Computed values

α-cristobalite SiO2(101) with 4.9 single silanols per nm², reaction O-GaMe2* + tBuOH → O-GaMe(OtBu)* + CH4 (co-reactant's ligand exchange; following O-H* + GaMe3 → O-GaMe2* + CH4; the grafted Ga is bonded to one O and one OH of the surface), 1.63 nm² cell by rev-vdW-DF2//r2SCAN+rVV10 (remark: r2SCAN+rVV10 missed its lab check on barriers) => activation barrier (from the adsorbed state) 1.12 eV, transition-state energy (relative to the separated reactants) 0.14 eV, reverse barrier (from the adsorbed products) 1.04 eV
Si(110) with a monolayer of F (one on each outermost Si atom), etch step F2(g) → F (on the site's neighbour Si) + F (on the site's own Si), with the surface's Si-Si parted (the first reaction of F2 near the Si-Si back bond of (*Si)(*SiF)2SiF), 1.25 nm² slab model by rev-vdW-DF2//r2SCAN+rVV10 (remark: r2SCAN+rVV10 missed its lab check on barriers; another bond may react more easily) => activation barrier (from the adsorbed state) 0.08 eV, transition-state energy (relative to the separated reactants) -0.02 eV, reverse barrier 6.46 eV, overall barrier (largest rise from any state to a later one) 0.08 eV